Computed values

We ran PBEsol on the (11-20) surface of MgGeN2 [P3m1] (4.8 Å film) and found that its mean distance to the closest neighbouring atom is 1.847 angstrom, its film thickness (nucleus to nucleus) is 3.517 angstrom and its shortest interatomic distance is 1.733 angstrom.
We ran PBEsol on the (010) Pb4SSeTe2 surface [C2/m] (film thickness 8.8 Å) and found that its mean distance to the closest neighbouring atom is 2.858 angstrom, its film thickness (nucleus to nucleus) is 6.870 angstrom and its shortest interatomic distance is 2.735 angstrom.
We ran PBEsol on the (11-20) PdTe2 surface [P-3m1] (film thickness 10.1 Å) and found that its mean distance to the closest neighbouring atom is 2.623 angstrom, its film thickness (nucleus to nucleus) is 8.026 angstrom and its shortest interatomic distance is 2.609 angstrom.
We ran PBEsol on the (11-20) InGa2Sb2As surface [P3m1] (film thickness 6.5 Å) and found that its mean distance to the closest neighbouring atom is 2.596 angstrom, its film thickness (nucleus to nucleus) is 5.233 angstrom and its shortest interatomic distance is 2.465 angstrom.
When the (110) MoSi2-type Hf2Cu surface (film thickness 11.0 Å) is calculated with LDA, the mean distance to the closest neighbouring atom is 2.687 angstrom, the film thickness (nucleus to nucleus) is 8.647 angstrom and the shortest interatomic distance is 2.659 angstrom.
When the (001) surface of Na4OBr2 [I4/mmm] (7.3 Å film) is calculated with LDA, the mean distance to the closest neighbouring atom is 2.459 angstrom, the film thickness (nucleus to nucleus) is 4.466 angstrom and the shortest interatomic distance is 2.197 angstrom.
We ran PBEsol on the (100) Sn2SeTe surface [C2/m] (film thickness 14.2 Å) and found that its mean distance to the closest neighbouring atom is 2.899 angstrom, its film thickness (nucleus to nucleus) is 13.27 angstrom and its shortest interatomic distance is 2.783 angstrom.
When a two-dimensional (2D) nanosheet of GeBi2Te4 [R-3m] (1 monolayer) is calculated with rev-vdW-DF2, the mean distance to the closest neighbouring atom is 3.038 angstrom, the vertical height h between the lowest and highest atoms is 11.07 angstrom and the unit-cell edge length a is 4.333 angstrom.
We ran PBEsol on the (11-20) In4AlP3As2 surface [R3m] (film thickness 4.2 Å) and found that its mean distance to the closest neighbouring atom is 2.458 angstrom, its film thickness (nucleus to nucleus) is 2.873 angstrom and its shortest interatomic distance is 2.298 angstrom.
When a two-dimensional (2D) nanosheet of 1T-NbS2 (3-layer stack) is calculated with PBE+D3(BJ), the mean distance to the closest neighbouring atom is 2.470 angstrom, the vertical height h between the lowest and highest atoms is 14.60 angstrom and the average spacing between adjacent layers is 5.742 angstrom.
We ran PBEsol on the (11-20) VReB4 surface [P-6m2] (film thickness 4.3 Å) and found that its mean distance to the closest neighbouring atom is 1.843 angstrom, its film thickness (nucleus to nucleus) is 2.785 angstrom and its shortest interatomic distance is 1.664 angstrom.
When the (110) MoReS2Te2 surface [Imm2] (film thickness 10.2 Å) is calculated with PBE, the mean distance to the closest neighbouring atom is 2.475 angstrom, the film thickness (nucleus to nucleus) is 9.395 angstrom and the shortest interatomic distance is 2.290 angstrom.
When the (11-20) surface of In2CS [R3m] (5.8 Å film) is calculated with PBE, the mean distance to the closest neighbouring atom is 2.264 angstrom, the film thickness (nucleus to nucleus) is 4.191 angstrom and the shortest interatomic distance is 2.137 angstrom.
When the (110) B1 InN surface (film thickness 6.6 Å) is calculated with PBEsol, the mean distance to the closest neighbouring atom is 2.211 angstrom, the film thickness (nucleus to nucleus) is 4.820 angstrom and the shortest interatomic distance is 2.181 angstrom.
When the (110) surface of ScGe [Cmcm] (11.1 Å film) is calculated with PBEsol, the mean distance to the closest neighbouring atom is 2.649 angstrom, the film thickness (nucleus to nucleus) is 9.479 angstrom and the shortest interatomic distance is 2.589 angstrom.
We ran PBE+D3(BJ) on a sheet of hexagonal GaTe [P63/mmc] (3 layers) and found that its mean distance to the closest neighbouring atom is 2.564 angstrom, its vertical height h between the lowest and highest atoms is 21.74 angstrom and its average spacing between adjacent layers is 8.360 angstrom.
When a two-dimensional (2D) nanosheet of GaS [R3m] (1 monolayer) is calculated with PBE+D3(BJ), the mean distance to the closest neighbouring atom is 2.357 angstrom, the vertical height h between the lowest and highest atoms is 4.671 angstrom and the unit-cell edge length a is 3.606 angstrom.
We ran PBE on a two-dimensional (2D) nanosheet of Pb2Ge2SSe2Te and found that its mean distance to the closest neighbouring atom is 2.648 angstrom, its vertical height h between the lowest and highest atoms is 3.096 angstrom, its unit-cell edge length a is 4.144 angstrom, its unit-cell parameter b is 9.411 angstrom, its average distance from Pb to its 5 nearest neighbors is 3.072 angstrom and its average distance from Ge to its 5 nearest neighbors is 3.079 angstrom.
When a two-dimensional (2D) nanosheet of PbSe [Cmcm] (2-layer stack) is calculated with rev-vdW-DF2, the mean distance to the closest neighbouring atom is 2.830 angstrom, the vertical height h between the lowest and highest atoms is 8.851 angstrom and the average spacing between adjacent layers is 6.013 angstrom.
We ran PBE+D3(BJ) on a two-dimensional (2D) nanosheet of Bi2Sb2Se3Te3 [Cm] (1 monolayer) and found that its mean distance to the closest neighbouring atom is 2.928 angstrom, its vertical height h between the lowest and highest atoms is 7.374 angstrom, its unit-cell edge length a is 4.177 angstrom and its unit-cell parameter b is 7.237 angstrom.
When the (100) surface of Au3In [Pmmn] (4.7 Å film) is calculated with PBEsol, the mean distance to the closest neighbouring atom is 2.905 angstrom, the film thickness (nucleus to nucleus) is 2.497 angstrom and the shortest interatomic distance is 2.865 angstrom.
We ran PBE on the (111) face-centered cubic Pd surface (film thickness 4.6 Å) and found that its mean distance to the closest neighbouring atom is 2.786 angstrom, its film thickness (nucleus to nucleus) is 2.294 angstrom and its shortest interatomic distance is 2.786 angstrom.
When the (110) rock-salt BaS surface [Fm-3m] (film thickness 9.1 Å) is calculated with PBEsol, the mean distance to the closest neighbouring atom is 3.010 angstrom, the film thickness (nucleus to nucleus) is 6.497 angstrom and the shortest interatomic distance is 3.002 angstrom.
We ran PBE on the (010) Sc3AlN4 surface [C2/m] (film thickness 6.2 Å) and found that its mean distance to the closest neighbouring atom is 1.985 angstrom, its film thickness (nucleus to nucleus) is 4.685 angstrom and its shortest interatomic distance is 1.875 angstrom.